DFT results

At the SevenNet-0+D3(BJ) (machine-learned potential) level, Sc4Al3InO12 (space group P-1) (remark: doubtful: the cell and its end members may not have kept one structure) shows an energy of mixing from ScAlO3 and ScInO3 in the Pnma structure of 29.69 meV/atom. According to N12, Sc2AlInO6 (space group P2_1/c) (remark: doubtful: the cell and its end members may not have kept one structure) has an energy of mixing from ScAlO3 and ScInO3 in the Pnma structure of 22.71 meV/atom. According to SevenNet-0+D3(BJ) (machine-learned potential), Sc4AlIn3O12 (space group P-1) (remark: doubtful: the cell and its end members may not have kept one structure) has an energy of mixing from ScAlO3 and ScInO3 in the Pnma structure of 19.01 meV/atom.